## monoclinic HfO2 (P21/c), W on Hf's site next to interstitial H
HSE06 results
net spin moment (charge +3): 0 μB
net spin moment (charge +2): 1 μB
net spin moment (charge +1): 2 μB
net spin moment (charge 0): 1 μB
net spin moment (charge -1): 2 μB